Computed values

With r²SCAN, we obtain for the Mössbauer signal from 193Ir nuclei in monoclinic Ag3IrCl2F6 (No. 12) an Ir isomer shift δ (vs. Ir metal) of -1.08 mm/s. Calculations on the Mössbauer signal from 193Ir nuclei in cubic ZrNiIrIn (No. 216) with r²SCAN yield an Ir isomer shift δ (vs. Ir metal) of 0.69 mm/s. Calculations on the 193Ir Mössbauer spectrum of IrPt2Zn6 (C2/m) with r²SCAN yield an Ir isomer shift δ (vs. Ir metal) of -1.11 mm/s. Calculations on the Mössbauer signal from 193Ir nuclei in orthorhombic MoCo2Ir (No. 63) with r²SCAN yield an Ir isomer shift δ (vs. Ir metal) of 1.39 mm/s. With r²SCAN, we obtain for the 193Ir Mössbauer spectrum of ZrRhIrAl (F-43m) an Ir isomer shift δ (vs. Ir metal) of 0.67 mm/s and a Mössbauer quadrupole splitting of iridium of 0.00 mm/s. With r²SCAN, we obtain for the Mössbauer signal from 193Ir nuclei in monoclinic InIr2O6 (No. 11) an Ir isomer shift δ (vs. Ir metal) of -0.44 mm/s. Calculations on the Mössbauer signal from 193Ir nuclei in orthorhombic Zr3NiIr2InGa2 (No. 38) with r²SCAN yield an Ir isomer shift δ (vs. Ir metal) of 1.37 mm/s. With r²SCAN, we obtain for the 193Ir Mössbauer spectrum of NiIrCuGa (F-43m) an Ir isomer shift δ (vs. Ir metal) of -0.58 mm/s and a Mössbauer quadrupole splitting of iridium of 0.00 mm/s. Calculations on the Mössbauer signal from 193Ir nuclei in tetragonal HfCo2Ir (No. 123) with r²SCAN yield an Ir isomer shift δ (vs. Ir metal) of 1.37 mm/s. Calculations on the Mössbauer signal from 193Ir nuclei in cubic TiV2Ir (No. 216) with r²SCAN yield an Ir isomer shift δ (vs. Ir metal) of 1.99 mm/s and a Mössbauer quadrupole splitting of iridium of 0.00 mm/s. With r²SCAN, we obtain for the Mössbauer signal from 193Ir nuclei in tetragonal SrTiIr (No. 129) an Ir isomer shift δ (vs. Ir metal) of 2.95 mm/s. With r²SCAN, we obtain for the Mössbauer signal from 193Ir nuclei in hexagonal Zr3IrPdAuZn3 (No. 174) an Ir isomer shift δ (vs. Ir metal) of 2.08 mm/s. Calculations on the Mössbauer signal from 193Ir nuclei in rhombohedral Ba6IrPt2Au (No. 146) with r²SCAN yield an Ir isomer shift δ (vs. Ir metal) of 2.92 mm/s. With r²SCAN, we obtain for the Mössbauer signal from 193Ir nuclei in rhombohedral CaRhIr2Al4 (No. 166) an Ir isomer shift δ (vs. Ir metal) of 0.41 mm/s. With r²SCAN, we obtain for the Mössbauer signal from 193Ir nuclei in tetragonal LaIrPdSb2 (No. 129) an Ir isomer shift δ (vs. Ir metal) of -0.03 mm/s. Calculations on the 193Ir Mössbauer spectrum of Ti12Nb6Ir (R-3) with r²SCAN yield an Ir isomer shift δ (vs. Ir metal) of 2.00 mm/s.